Within MACE-MPA-0 (machine-learned potential), PbZnOTe in P63mc (remark: without LO-TO splitting) is found to have a highest zone-center phonon of 457 cm⁻¹.

Sc5Sb4S in I4/m was studied in GGA-PBEsol (remark: without LO-TO splitting), where its highest zone-center phonon equals 259 cm⁻¹.

Within MACE-MPA-0+D3(BJ) (machine-learned potential), CuSiAsS in R3m (remark: without LO-TO splitting) is found to have a highest zone-center phonon of 468 cm⁻¹.

Within GFN1-xTB (tight binding), Pb3HgTe4 in P4/mmm (remark: without LO-TO splitting) is found to have a highest zone-center phonon of 161 cm⁻¹.

Within MACE-MPA-0 (machine-learned potential), Li9Zn2 in C2/m (remark: without LO-TO splitting) is found to have a highest zone-center phonon of 357 cm⁻¹.

Within HSEsol, Cr6WSi in Pm-3 (remark: without LO-TO splitting) is found to have a highest zone-center phonon of 396 cm⁻¹.

Tl2S5 in C2/m was studied in PET-MAD-S 1.6 (machine-learned potential) (remark: without LO-TO splitting), where its highest zone-center phonon equals 496 cm⁻¹.

Co6Li2CdSi3 in Cmmm was studied in r²SCAN (remark: without LO-TO splitting), where its highest zone-center phonon equals 457 cm⁻¹.

Within SevenNet-0 (machine-learned potential), Cs2AuP in Cmcm (remark: doubtful: it relaxed to a cell whose proportions differ from the given one's by over 8%; without LO-TO splitting) is found to have a highest zone-center phonon of 307 cm⁻¹.

LaIr2Zn2 in I4/mmm was studied in SevenNet-l3i5 (machine-learned potential) (remark: without LO-TO splitting), where its highest zone-center phonon equals 226 cm⁻¹.

Within MACE-MPA-0 (machine-learned potential), Ca2AsN3 in Cmc21 (remark: without LO-TO splitting) is found to have a highest zone-center phonon of 690 cm⁻¹.

KRhGeS4 in Imma was studied in MACE-MPA-0 (machine-learned potential) (remark: without LO-TO splitting), where its highest zone-center phonon equals 358 cm⁻¹.